Calculated properties

compound & case & theory & remark & initial-state Zn 1s core-level binding energy shift relative to the Zn average in the defect-free film [eV] & initial-state contribution to the Zn 1s binding energy shift, referenced to the same atom with no defect present [eV] \\
\hline
melt-quenched amorphous InGaZnO$_4$ (quench rate 3 K/ps) & Zn atom (bonded to 4 O; 3.48 Å from the defect) at interstitial H (charge -1; as a hydroxyl; nearest metals Zn at 2.3 Å, Ga at 2.3 Å, In at 2.5 Å, Ga at 2.8 Å and In at 2.8 Å) & r²SCAN & not checked against measurements; a learned potential made the glass; it may ionize in a larger cell; metals trap two of the electrons, and in HSE06 such forms are almost never as stable as charge +1; without the cell's charged background, about 0.2 eV higher per unit of positive charge; with the core hole its sign may differ & -0.33 & -0.09 \\